Calculated properties

Task: estimate the DFT-r2SCAN result for Tm3ScNi8Sn4 (P-6m2).
Answer: formation energy -0.54 eV per atom

Q: What does r2SCAN+rVV10 give for La2AsI2 (P-3m1)?
A: The formation energy is -1.81 eV per atom.

Q: What does r2SCAN+rVV10 give for Re3SnSbAs5 (Cmce)?
A: The mass density is 10.88 g/cm³ and the cohesive energy is 4.63 eV per atom.

Task: estimate the DFT-r2SCAN result for Dy2Sc3S6 (C2/m) (remark: 4f moments left out).
Answer: net spin moment 0.00 Bohr magnetons per atom